Computed values

Formula; Space group; Theory; Remark; Energy of mixing from TiO2 and TiS2 in the P42/mnm structure [meV/atom]
TiSO; Cmmm; DFT-PBE; doubtful: it includes the strain energy of another functional's geometry; 97.58